First-principles data

Q: What does r2SCAN+U, harmonic give for La₃TmCu₂₈O₄₈ [No. 202] (element: Tm)?
A: The lowest optical phonon frequency at Γ from r2SCAN+U (negative if imaginary) is 89 1/cm, the r2SCAN+U maximum zone-center phonon frequency without the nonanalytic correction is 621 1/cm, the wavenumber of the softest cell-doubling mode from r²SCAN+U (negative when imaginary) is 78 1/cm, the largest imaginary phonon frequency (r2SCAN+U, reported as negative, 0 if none) is 0 1/cm, the maximum phonon frequency (r2SCAN+U) is 621 1/cm and the average vibrational frequency from r2SCAN with a Hubbard U correction is 367 1/cm.

Task: estimate the harmonic phonons (r2SCAN+U, with PBEsol+U's Born charges) result for Sc₃VO₆ [No. 148].
Answer: lowest optical phonon frequency at Γ from r2SCAN+U (negative if imaginary) 150 1/cm, r2SCAN+U maximum zone-center phonon frequency without the nonanalytic correction 697 1/cm, wavenumber of the softest cell-doubling mode from r²SCAN+U (negative when imaginary) 105 1/cm, largest imaginary phonon frequency (r2SCAN+U, reported as negative, 0 if none) 0 1/cm, maximum phonon frequency (r2SCAN+U) 720 1/cm and average vibrational frequency from r2SCAN with a Hubbard U correction 371 1/cm